[HSE06] m-HfO2, interstitial Li, charge 0, spin 1/2, about C1 symmetry, nucleus: Hf with 7 O at 2.05 to 2.23 Å, 3.3 Å from the atom with the most spin (remark: hardly checked against measurements for such a metal; this charge is never the stable one; the orbital term is left out, and may be large; the isotropic part lacks core polarization): principal ¹⁷⁷Hf hyperfine value (smallest in size) = 15.1 MHz, principal ¹⁷⁷Hf hyperfine value (middle in size) = 17.4 MHz, principal ¹⁷⁷Hf hyperfine value (largest in size) = 18.0 MHz
[HSE06] HfZrO4 (Pc), Al on Hf's site, polar orthorhombic phase, Hf and Zr in alternate (001) planes, charge 0, spin 1/2, about C1 symmetry, nucleus: Hf with 7 O at 2.04 to 2.27 Å, 3.73 Å from the atom with the most spin (remark: a lower, rearranged state exists; the isotropic part lacks core polarization): principal ¹⁷⁷Hf hyperfine value (smallest in size) = -3.66 MHz, principal ¹⁷⁷Hf hyperfine value (middle in size) = -3.98 MHz, principal ¹⁷⁷Hf hyperfine value (largest in size) = -4.02 MHz